Computed values

r2SCAN meta-GGA predicts that ScCrInC (#187) has a total magnetic moment per atom of 0.54 μB/atom.

DFT (PBE) gives KHgCl3 (#221) (under 1 GPa) a V/N of 29.5 Å^3/atom.

DFT (PBE) gives Ta2Nb5N7 (#12) a V/N of 10.8 Å^3/atom.

DFT (PBE) gives TmFe2SiC (#63) an E_form of -0.55 eV/atom.

PET-OMat-S (machine-learned potential) predicts that LaPd2As2 (#123) has an elastic stiffness c44 of 12.14 GPa, a Poisson's ratio from the Hill-averaged bulk and shear moduli of 0.368, a longitudinal wave velocity of the polycrystalline aggregate of 3.891 km/s, a transverse sound velocity v_t of the polycrystalline aggregate of 1.776 km/s and a Debye temperature from elastic constants of 219.5 K. As measured, LaPd2As2 (ThCr2Si2 type, collapsed tetragonal, I4/mmm) has a Debye temperature of 261 K (calorimetric).

PBE+D3(BJ) predicts that Nb2WMoS8 (#156) ((0001) biaxial strain, ε = +1%) has a V/N of 18.3 Å^3/atom.

DFT (PBE) predicts that ScBa2NbO6 (#123) ((001) biaxial strain, ε = +4.5%) has a V/N of 15.2 Å^3/atom.

DFT (PBE) predicts that BeZn2S2Te (#44) has a V/N of 21.0 Å^3/atom.

CHGNet 0.3.0 (machine-learned potential) gives FeNi2 (#139) a wavenumber of the lowest-lying optical phonon at the Brillouin zone centre (negative if imaginary) of 117.2 cm^-1.

DFT (PBEsol) gives Ga3AlAs4 (#115) a unit-cell parameter a of 4.026 angstrom, a c-axis lattice parameter of 11.36 angstrom, a density of 4.833 g/cc, an avg. NN distance r_NN of 2.462 angstrom, a d_min(Ga–first shell) of 2.463 angstrom and a first-shell Ga bond distance (max.) of 2.467 angstrom.

DFT (PBE) gives Cd2Zn3Se4Te (#44) (under biaxial strain of +3% in the (001) plane, other dimensions fixed) a calculated E_g (direct) of 0.358 eV.

HSE06 hybrid DFT gives 2H-carborundum (#186) a calculated E_g (direct) of 5.019 eV. Experimentally, SiC (cubic, F-43m) has a smallest direct gap of 6.0 eV (300 K).